Computed values

compound  symmetry  case  theory  remark  result
missing O atom near the interface of amorphous SiO2 with amorphous InGaZnO4  -  distance to interface 2 = 0.7 Å, in a-InGaZnO4, nearest neighbors 1 × In, 1 × Si, 1 × Zn  DFT (r2SCAN)  one site in one model; one charge is only metastable; the glass itself may hold the carrier; a lower structure may be missing; the same calculation in HSE06 missed its lab check  Et − Ev (+2/0), a-InGaZnO4 2.26 eV
germanium (100) surface (2×1) whose dimers each carry one hydrogen atom and one OH group, with all the groups on the same side of the row  -  C atom (in C3H9Si; bonded to 3 H and Si; one of 3 alike) of reacted SiMe3Cl (split into C3H9Si (on O) and Cl (with no bond to the surface)), adsorbate coverage of 0.78 per nm²  r²SCAN ΔSCF on r²SCAN+rVV10 geometries  its lab check passed, but had no case like this; other products may be lower  C 1s core ionization energy (relative to the vacuum level of the surface with no adsorbate, calibrated using one experimental peak) 289.13 eV
monoclinic HfO2  P21/c  Si on Hf's site, charge -1, spin 1/2, about C1 symmetry, nucleus: Hf with 7 O at 2.03 to 2.24 Å, 3.46 Å from the atom with the most spin  DD-PBE0 on HSE06 geometries  the isotropic part lacks core polarization  isotropic hyperfine coupling constant of ¹⁷⁷Hf 15.5 MHz; ¹⁷⁷Hf anisotropic hyperfine parameter b (A∥ = a + 2b) 0.96 MHz
monoclinic (P21/c) ZrO2 with Ce on 12.5% of the cation sites, with the dopants filling adjacent cation planes in turn, normal to the polar phase's a axis  -  stress-free, Zr28Ce4O64 cell  r²SCAN+rVV10  -  shortest pseudocubic lattice parameter 5.181 Å; second-longest pseudocubic lattice parameter 5.270 Å; longest pseudocubic lattice constant 5.319 Å
layered hexagonal GaN alloyed with Ca and Hf (8.33% and 8.33% of the cation sublattice, respectively), flat layers imposed  -  zero stress, one Ga40Ca4Hf4N48 special quasirandom structure (SQS)  HSE06 on r²SCAN+rVV10 geometries  not checked against measurements  energy relative to the wurtzite-type (B4) structure 347.0 meV per formula unit
amorphous form of In2O3  -  In atom (with a share of the trapped electrons; neighbours O at 2.17, 2.25, 2.26 and 2.33 Å; nearest metal In at 3.12 Å; 1.92 Å from the defect) at an O vacancy (charge 0; the missing O was bonded to 3 In; nearest metals In at 1.9 Å, In at 2.4 Å, In at 3.1 Å, In at 3.7 Å and In at 3.8 Å)  DFT (r2SCAN)  not checked against measurements; a learned potential made the glass; the structure isn't a minimum in HSE06; it may ionize in a larger cell; includes a lasting rearrangement of the glass; with the core hole its sign may differ  initial-state ΔBE(In 1s) vs. the In mean in the defect-free film 0.69 eV; change in the atom's initial-state In 1s binding energy on introducing the defect 0.30 eV
amorphous SiO2 with 4.1 OH per nm²  -  reaction O-H* + Ru(tmm)(CO)3 → O-Ru(CO)3(tmm·H)* (Ru(tmm)(CO)3 = tricarbonyl(trimethylenemethane)ruthenium) at a full inhibitor layer of tris(dimethylamino)(methyl)silane (bound by SiMe(NMe2)3 + H* → SiC5H15N2* + C2H7N; 1.4 per nm²), 1.45 nm² cell  HSE06-D3(BJ)//r²SCAN+rVV10  not checked against measurements; from a constrained structure, not a true saddle; one patch of a glass that a learned potential made; the slab has a lower form  TS energy relative to separated reactants 0.95 eV; ΔE‡ (from the adsorbed state) 1.65 eV; ΔETS, inhibited minus uninhibited surface, each at its best site 0.83 eV
surface step CHCC* + O* → CCC* + OH* on the (111) face of molybdenum  -  -  harmonic transition-state theory on rev-vdW-DF2  this method missed its lab check on barriers  log10 of the forward rate coefficient in s⁻¹ per surface site at 200 °C, for unit coverages of the reactants -2.8; log10 of the forward rate coefficient in s⁻¹ per surface site at 300 °C, for unit coverages of the reactants 0.0; log10 of the forward rate coefficient in s⁻¹ per surface site at 400 °C, for unit coverages of the reactants 2.0; lg(k_rev/s⁻¹) at 300 °C, site-normalised, unit coverages 10.3
antipolar orthorhombic (Pbca) ZrO2 with Sr on 6.25% of the cation sites and compensating vacancies on 3.12% of the O sites, with the dopants filling adjacent cation planes in turn, normal to the polar phase's c axis  -  Zr30Sr2O62 supercell, cell shape and volume relaxed to zero stress  r²SCAN+rVV10  -  effective coordination number of Sr 6.4; mean interatomic distance from Sr to its bonded neighbors 2.458 Å; effective coordination number of Zr 6.6; mean interatomic distance from Zr to its bonded neighbors 2.142 Å; effective coordination number of O 3.3; mean interatomic distance from O to its bonded neighbors 2.145 Å
a-InGaZnO4 obtained at a quenching rate of 3 K ps⁻¹  -  O atom (bonded to 1 In and 2 Ga; 3.35 Å from the defect) at an O vacancy (charge 0; the missing O was bonded to 3 In and 1 Zn; nearest metals Zn at 1.7 Å, In at 1.8 Å, In at 2.6 Å, In at 3.1 Å and In at 3.3 Å)  LAK on r²SCAN geometries  such values missed their lab check; a learned potential made the glass  ¹⁷O C_Q 3.78 MHz
bare Ru(0001) versus methylated amorphous SiO2 (a model of SiOCH), with 2.8 Si-CH3 and 1.4 OH per nm²  -  initial uptake of tricarbonyl(trimethylenemethane)ruthenium after the inhibitor 1-hexyne (100 Pa; a layer with a one-molecule gap in each cell wherever it stays), precursor at 10 Pa  transition-state theory on rev-vdW-DF2//r²SCAN+rVV10 (no better than guessing on published processes)  this method missed its lab check on sticking probabilities; first steps on ideal surfaces, not a film's selectivity; one patch of a glass that a learned potential made; the limits are for a further step that takes 1 s or no time; the slab may have a lower form; this approach missed its lab check on selectivity; uptake on Ru(0001) is rough; uptake on SiOCH may be too low  lower limit of log10 r_uptake(Ru(0001)) − log10 r_uptake(SiOCH) at 250 °C -19.1; lower limit of log10 r_uptake(Ru(0001)) − log10 r_uptake(SiOCH) at 350 °C -16.1; upper limit of the log10 uptake-rate ratio Ru(0001)/SiOCH at 250 °C -16.7; upper limit of the log10 uptake-rate ratio Ru(0001)/SiOCH at 350 °C -11.9
amorphous fluorinated silicon oxide (SiOF) with 7 at.% fluorine (simulation cell Si36F8O68)  -  one HF molecule, in the ring of 8 Si and 8 O forming one cell's limiting constriction, whose centre lies 2.23 Å from the nearest atom of the undistorted network, shortest contact 1.76 Å for H···O  r²SCAN+rVV10  the glass is a bond-switching model  length of the jump through the saddle point 4.8 Å; greatest start-to-end displacement of an atom of the glass matrix in the activated hop 0.4 Å; saddle-point energy of that single hop relative to its higher-energy endpoint (lower-precision settings) 0.22 eV; ETS − E(deeper site) for that single hop at coarser settings 0.26 eV
aluminum at a coherent Σ3 (111)[1-10] twin boundary in face-centered cubic rhodium  -  sitting substitutionally on Rh positions, solute excess counted as 1.33 solute atoms per nm²  PBEsol + Landauer transport  the same calculation in r2SCAN missed its lab check on pure metals' clean boundaries; may not be converged  solute-induced increase in specific grain boundary resistance 0.081 fΩ m²; ASR (area-specific resistance) 0.159 fΩ m²; mean electron reflection probability 25.9 %; areal Landauer conductance 1.630 ×10¹⁵ S/m²
clean GaAs(110)  -  reaction P (adatom) + As (top layer) → P (top layer) + As (adatom) (incorporation of an adatom), 1.35 nm² cell  rev-vdW-DF2//r²SCAN+rVV10  not checked against measurements  E_incorp (negative if energetically favourable) -0.15 eV
ML WSe2/ML In2S3 vdW heterostructure (In2S3 in the polar α-In2Se3 phase)  -  2×2 WSe2 on the tetrahedral side of a √3×√3 polar layer strained to match, 30° twist, P toward WSe2  rev-vdW-DF2 with spin-orbit coupling  not checked against measurements  valence band maximum relative to the vacuum above (at K in the supercell's folded zone) -5.089 eV; contribution of layer 1 from the bottom to the valence band maximum 0.00 %; contribution of layer 2 from the bottom to the valence band maximum 100 %; CBM energy vs. upper vacuum level (supercell Γ point) -4.299 eV; share of the CBM partial charge density in layer 1 from the bottom 90 %; share of the CBM partial charge density in layer 2 from the bottom 10 %
amorphous Al2O3 with 7.2 OH per nm²  -  inhibitor layer of 1,3-dimethylimidazol-2-ylidene (bound by IMe → IMe*), 1.11 nm² cell  r²SCAN+rVV10  this method missed its lab check on layers' densities and losses; one more molecule would fit; one patch of a glass that a learned potential made; the slab has a lower form  reaction energy per molecule for raising the grafting density from 0 to 0.9 nm⁻² -1.89 eV; reaction energy per molecule for raising the grafting density from 0.9 to 1.8 nm⁻² -0.76 eV
clean Si(001)-2×1  -  band of the wag of PH2 bonded to Si (one mode per cell) at the reacting site after the step PH3(g) → PH2* + H* (at the two atoms of one dimer (bare Si and bare Si)), 2.4 nm² cell  r²SCAN+rVV10  the product may have lower forms  harmonic frequency 643 cm-1
reaction 2 AlH3(N(CH3)3)(g) + Rh(CH2CHCH2)(CO)2(g) → RhAl(s) + AlH2(CH2CHCH2)(g) + 2 N(CH3)3(g) + 2 CO(g) + 2 H2(g)  -  -  ωB97M(2) with measured sublimation enthalpies and rev-vdW-DF2's formation energy of the solid  the same calculation in ωB97M-V missed its lab check  enthalpy of reaction at 298 K -0.40 eV
ruthenium  P6_3/mmc, No. 194  substitutional Ti on the Ru site at a prismatic ⟨a⟩ edge dislocation, b = 1/3⟨11-20⟩, line direction [0001], slip plane (1-100), one defect per 8.5 Å of dislocation line  DFT (PBEsol)  -  nearest-neighbor distance of Ti in the bulk 2.64 Å; Lowdin charge of Ti, bulk 0.34 e
bare W(110) slab  -  reaction [C4H10O3P]H* + Hf(NEtMe)4 → [C4H10O3P]Hf(NEtMe)3* + HNEtMe (Hf(NEtMe)4 = tetrakis(ethylmethylamido)hafnium) at a full inhibitor layer of butylphosphonic acid (bound by BuPO3H2 → PC4H10O3* + ½ H2; 5.4 per nm²), less one molecule per cell,, in-plane cell area 1.48 nm²  r²SCAN+rVV10  an unconfirmed saddle; the reference layer relaxed to a lower form  Bader partial charge on the reacting O atom in the transition-state structure -1.49 e; Bader partial charge on the reacting H atom in the transition-state structure 0.61 e; Bader partial charge on the reacting Hf atom in the transition-state structure 2.39 e; Bader partial charge on the reacting N atom in the transition-state structure -1.26 e
missing O atom near the interface of amorphous Al2O3 with amorphous InGaZn4O7  -  2.1 Å into the amorphous Al2O3 from interface 2, total charge +1, reaction: H in the O vacancy → the vacancy + H on a nearby anion  HISS  one path at one site in one model; not checked against measurements  Ea,rev 1.30 eV
gas-phase dissociative electron attachment e⁻ + SiMe3(OPh) → SiMe2(OPh) + CH3⁻  -  -  ωB97M-V//ωB97X-D3(BJ)  not checked against measurements  0 K thermochemical limit for the reaction 4.03 eV
aqueous cleavage of the Si-O bond of Si(OSiH3)2(CH3)-OSiH3 (a cluster model of a low-k organosilicate) by water (helped by H2PO4⁻)  -  with 3 extra explicit water molecules and 1 M etchant, via an associative route  PBE0-D3(BJ)/SMD//B3LYP-D4  this method missed its lab check; the change with temperature is unreliable  log10 k (Eyring, per bond, k in s⁻¹, 80 °C, 1 M etchant) -1.3; log10 k (Eyring, per bond, k in s⁻¹, 160 °C, 1 M etchant) -0.5
the gas-phase reaction Si2Cl6 → Si(SiCl3)Cl2 + Cl  -  -  PBE0-D3(BJ)  -  length of the Si-Cl bond to the dissociating ligand before dissociation 2.032 Å; total Wiberg-Mayer bond order to the leaving ligand 0.90; relaxed stretching force constant of the bond being broken 293 N/m; total Bader charge of the departing ligand in the reactant complex -0.74 e; bond snapping energy (electronic, unrelaxed fragments) 444 kJ/mol